DFT results

We ran HSE06+D3(BJ) on Zr3Ti3Te4 (space group Amm2) (under uniaxial strain of +1% in the [100] direction) and found that its energy relative to the unstrained cell is 1.501 meV/atom and its uniaxial stress, positive in tension is 2.335 GPa.
When CaGaH5 (space group P2_1) ((001) biaxial strain, ε_∥ = +3%, ε_⊥ = 0) is calculated with r2SCAN+D3(BJ), the computed band gap is 2.9 eV.
When Co4GeSi (space group P4/mmm) is calculated with HSE06 hybrid DFT, the density of states within about 0.2 eV of the Fermi level is 0.521 states/eV per atom, the spin polarisation near the Fermi level is -26.44 % and the largest spin moment on one atom is 1.536 μB.
When AgSbAs2 (space group I-42d) is calculated with MACE-MPA-0 (machine-learned potential), the formation energy is 0.1 eV per atom.